Measurements on As2Se3 (amorphous) find a pressure slope of the gap of -110 meV/GPa (80 K, shift of optical absorption edge) and a bulk modulus of 14 GPa. When arsenic triselenide [Pnma] is calculated with r²SCAN+rVV10, the gap slope with pressure is -1.0 meV/GPa, the calculated gap slope with log volume is 0.02 eV, the calculated least direct gap slope with log volume is 0.75 eV and the hydrostatic bulk modulus is 21.5 GPa. When PNF2 [Cmc2_1] is calculated with r²SCAN+rVV10, the gap slope with pressure is 117 meV/GPa, the calculated gap slope with log volume is -1.86 eV, the calculated least direct gap slope with log volume is -1.89 eV and the hydrostatic bulk modulus is 15.8 GPa. We ran DFT (r2SCAN) on Na2Cr2TiS6 [C2/m] and found that its gap slope with pressure is -15.4 meV/GPa, its calculated gap slope with log volume is 0.75 eV, its calculated least direct gap slope with log volume is 0.45 eV, its log moment slope with log volume is 0.23 and its hydrostatic bulk modulus is 48.9 GPa. When ilmenite-type ZnMnO3 is calculated with r²SCAN+U, the gap slope with pressure is 14.2 meV/GPa, the calculated gap slope with log volume is -2.69 eV, the calculated least direct gap slope with log volume is -2.77 eV, the log moment slope with log volume is 0.46 and the hydrostatic bulk modulus is 190 GPa.